Relaxed structures from a DFT study of MgCp2 adsorbed on Si0.5Ge0.5(100)-(2×1), with one H on each dimer atom

They can include metastable forms and reference structures, such as a clean host or a free molecule. Learned potentials proposed many of the starting structures, and made any amorphous part.

A slab (C10Ge28H34MgSi28), relaxed in r2SCAN+rVV10 with the first 32 atoms held:
101
Lattice="11.0667 0 0 0 11.0667 0 0 0 32" pbc="T T F"
H 3.598 0.842 5.015
H 9.121 0.841 5.006
H 4.704 1.916 5.021
H 10.257 1.954 5.036
H 0.807 3.582 5.037
H 6.372 3.599 5.017
H 1.93 4.685 5.029
H 7.483 4.721 5.046
H 9.133 6.326 5.044
H 3.584 6.371 5
H 4.724 7.489 5.036
H 10.237 7.505 5.044
H 0.831 9.102 5.049
H 6.342 9.119 5.042
H 1.928 10.234 5.017
H 7.467 10.225 5.018
Ge 2.767 0 5.959
Ge 8.3 0 5.959
Si 0 2.767 5.959
Ge 5.533 2.767 5.959
Ge 2.767 5.533 5.959
Si 8.3 5.533 5.959
Si 0 8.3 5.959
Si 5.533 8.3 5.959
Si 1.383 1.383 7.343
Ge 6.917 1.383 7.343
Si 4.15 4.15 7.343
Ge 9.683 4.15 7.343
Si 1.383 6.917 7.343
Si 6.917 6.917 7.343
Ge 4.15 9.683 7.343
Ge 9.683 9.683 7.343
Si 2.725 2.806 8.674
Si 0.051 5.513 8.703
Ge 5.533 5.533 8.721
Ge 2.753 8.277 8.741
Si 8.258 8.304 8.688
Si 5.551 11.047 8.715
Ge 11.062 0.045 8.76
Ge 8.331 2.739 8.787
Ge 4.119 1.385 9.986
Ge 9.666 6.902 9.985
Si 1.368 4.127 10.134
Si 6.933 4.162 10.06
Si 1.393 9.7 10.053
Si 9.711 1.395 10.23
Ge 4.164 6.919 10.221
Ge 6.908 9.669 10.171
Si 2.766 11.055 11.349
Ge 5.534 2.777 11.37
Si 8.281 5.545 11.351
Ge 11.05 8.327 11.365
Si 0.035 2.762 11.575
Ge 2.73 5.492 11.614
Si 5.54 8.306 11.638
Ge 8.341 11.057 11.647
Si 1.452 1.28 12.812
Ge 9.634 4.238 12.842
Si 6.996 6.842 12.838
Si 4.079 9.774 12.829
Ge 6.824 1.44 12.943
Ge 1.287 6.986 12.924
Si 9.782 9.604 12.924
Ge 4.223 4.078 12.952
Si 4.978 0.458 14.107
Ge 3.24 2.178 14.138
Si 6.066 5.088 14.109
Si 10.528 6.045 14.129
Ge 8.803 7.773 14.127
Ge 2.269 8.874 14.12
Si 0.515 10.589 14.076
Ge 7.779 3.336 14.156
H 5.311 0.033 15.498
H 8.121 0.138 15.532
H 5.731 5.508 15.502
H 10.867 5.639 15.525
H 0.186 11.001 15.471
H 2.799 2.515 15.571
H 8.199 3.011 15.6
H 8.385 8.126 15.559
H 2.675 8.535 15.564
H 5.285 3.033 16.319
C 8.231 0.006 16.6
H 9.833 1.47 17.122
H 6.745 9.473 17.063
C 9.134 0.709 17.438
C 5.433 2.819 17.368
C 7.506 10.158 17.407
H 3.951 1.198 17.758
H 7.021 4.274 17.949
Mg 6.97 1.241 18.109
C 4.725 1.855 18.128
C 6.347 3.477 18.229
C 7.963 10.295 18.741
C 8.968 0.227 18.761
C 5.201 1.917 19.462
C 6.202 2.919 19.525
H 9.517 0.558 19.63
H 7.61 9.731 19.593
H 4.854 1.313 20.288
H 6.752 3.214 20.407
